Formula, Space group, Method, Result
Mg₂Ti₃O₈ (0001), "R3̄m, #166", DFT-r2SCAN, ionisation energy 5.8 eV
Y2PtAs2, R-3m, DFT-r2SCAN, net magnetization 0.0 μB/atom